Simulation summary

Formula & Case & Functional & Remark & Result \\
\hline
bare W(110) & reaction Mo(C6H6)2 → C12H11Mo* + H* (by C-H scission) at a full inhibitor layer of butanethiol (bound by BuSH → C4H9S* + ½ H2; 6.1 per nm²), less one molecule per cell,, 1.48 nm² cell, gas at 10 Pa & transition-state theory on rev-vdW-DF2//r2SCAN+rVV10 & not checked against measurements; a structure isn't fully relaxed; from a constrained structure, not a true saddle; the inhibitors move aside, over an unknown barrier; the reference layer relaxed to a lower form; the top may be a constrained point on the way into the layer; with estimated vibrations & log10 of the fraction of impinging molecules that react at 250 °C -17.2 \\
clean TiN(100) & reaction [C6H5N]H* + WOCl4 → [C6H5N]WOCl3* + HCl at a full inhibitor layer of aniline (bound by aniline → C6H6N* + ½ H2; 4.5 per nm²), less one molecule per cell,, 1.78 nm² cell, gas at 10 Pa & transition-state theory on optB88-vdW//r2SCAN+rVV10 & not checked against measurements; an upper limit; with estimated vibrations & log10 of the fraction of impinging molecules that react at 400 °C 0.0 \\
clean a-Al$_2$O$_3$ surface & reaction Mo(PhEt)2 → Mo(PhEt)* + PhEt (Mo(PhEt)2 = bis(ethylbenzene)molybdenum), 1.11 nm² cell, gas at 10 Pa & transition-state theory on optB88-vdW//r2SCAN+rVV10 & r2SCAN+rVV10 missed its lab check on sticking probabilities; a lower path may exist; from a constrained structure, not a true saddle; one patch of a glass that a learned potential made; with estimated vibrations & log10 of the fraction of impinging molecules that react at 250 °C -2.8 \\
amorphous Ta2O5 with 4.7 OH per nm², carrying the product of O-H* + Ru(acac)3 → O-Ru(acac)2* + Hacac & reaction Ru(acac)2* + H2 → RuH(acac)* + Hacac, 1.27 nm² cell, gas at 10 Pa & transition-state theory on HSE06-D3(BJ)//r2SCAN+rVV10 & not checked against measurements; a higher saddle may lie on the way; a structure isn't fully relaxed; an unconfirmed saddle; from a constrained structure, not a true saddle; one patch of a glass that a learned potential made; the slab has a lower form & log10 of the fraction of impinging molecules that react at 250 °C -9.6 \\